Within r2SCAN, TiMoCo [P3m1] (in the WMoCo lattice) is found to have a mean distance to the nearest neighbour of 2.678 Å and a mean distance from the Ti site to its 12 nearest neighbours of 2.755 Å.
Within vdW-DF-C09, In2CaGe [Fm-3m] is found to have a volume of 25 Å³ per atom.